Calculated properties

We ran PBE on TiCrP (P-62m) and found that its density of electronic states g(E) within roughly 0.2 eV on either side of the Fermi level is 0.554 states/eV per atom.
When AgSn2 (P6/mmm) is calculated with r2SCAN, the density of electronic states g(E) within roughly 0.2 eV on either side of the Fermi level is 0.362 states/eV per atom.
We ran PBE on alpha-Zr (P63/mmc) and found that its density of electronic states g(E) within roughly 0.2 eV on either side of the Fermi level is 1.026 states/eV per atom, its avg. Fermi velocity vF is 2.875 10⁵ m/s and its energy relative to the body-centred cubic (bcc) structure is -81.29 meV per atom.
When RuFeNiSi6 (Imm2) is calculated with PBEsol, the density of electronic states g(E) within roughly 0.2 eV on either side of the Fermi level is 0.343 states/eV per atom.